PBEsol ΔSCF on r2SCAN+rVV10 geometries gives a Cl atom (in Cl2MoO; bonded to Mo) of reacted MoOCl4 (split into Cl2MoO (on Rh) and 2 × Cl (on Rh)) on bare Rh(111) (coverage 1.01 per nm²) (remark: not checked against measurements; other products may be lower) a Cl 2p3/2 binding energy shift relative to Cl bonded to Mo in gas-phase MoOCl4 (work function of the adsorbate-free surface added) of -2.26 eV.